Calculated properties

Formula, Space group, Case, Theory, Remark, QTAIM charge of the Mo atom with the defect in the 0 charge state [e], QTAIM charge of the Mo atom with the defect in the -1 charge state [e]
AlInP2, "P-4m2, tetragonal", Mo(In) defect, DFT (r2SCAN), this charge state isn't settled, 1.01, 0.81